DFT results

Compound  Symmetry  Case  Theory  DMFT plasma frequency from the optical conductivity below 0.5 eV [eV]
Co₆Al₅Ge  No. 65  -  r2SCAN+DMFT at 600 K with a fixed double counting, paramagnetic, from the conductivity under 0.5 eV  4.18
Fe₂Al₂SiTe₂  No. 12  -  r2SCAN+DMFT at 600 K with no U on the anions and a fixed double counting, paramagnetic, from the conductivity under 0.5 eV  2.73
Mg4Ni6Ge2AsO16  R3m  double counting: following, bands: r2scan, kelvin: 600, wavelength: 5000  r2SCAN+DMFT at 600 K with no U on the anions, paramagnetic, from the conductivity under 0.5 eV  1.95
La₇Ti₈O₂₄  No. 155  double counting: following, bands: r2scan, kelvin: 600, wavelength: 633  r2SCAN+DMFT at 600 K with no U on the anions, paramagnetic, from the conductivity under 0.5 eV  2.47
BaCo2Ge2  I4/mmm  double counting: fixed, bands: r2scan, kelvin: 600, wavelength: 5000  r2SCAN+DMFT at 600 K with a fixed double counting, paramagnetic, from the conductivity under 0.5 eV  3.26
FePd₄  No. 87  -  r2SCAN+DMFT at 600 K with a fixed double counting, paramagnetic, from the conductivity under 0.5 eV  5.09
HfMn₂Co₃Sb₃  No. 44  double counting: fixed, bands: r2scan, kelvin: 600, wavelength: 5000  r2SCAN+DMFT at 600 K with no U on the anions and a fixed double counting, paramagnetic, from the conductivity under 0.5 eV  2.50
TiTaO4  Cmmm  double counting: following, bands: r2scan, kelvin: 600, wavelength: 5000  r2SCAN+DMFT at 600 K with no U on the anions, paramagnetic, from the conductivity under 0.5 eV  3.00